At the r²SCAN level, Ba3CoO5 [No. 140] shows an elongation of the equilibrium shape of 1.34, a flatness of the equilibrium shape of 1, a share of the equilibrium shape on its main form of face of 43 %, a mean surface energy of the equilibrium shape of 0.76 J/m², a formation energy of a 5 nm particle of -2.305 eV per atom and a sphericity of the equilibrium shape of 0.93.